Computed values

| Formula | Space group | System | Functional | Mean nearest-neighbor separation [Å] | Film thickness measured between the outermost atomic centers [Å] | Minimum interatomic distance [Å] |
|---|---|---|---|---|---|---|
| orthorhombic CrGe₂(001) surface | Pnma, No. 62 | 16.3 Å film | DFT (PBEsol) | 2.479 | 14.78 | 2.436 |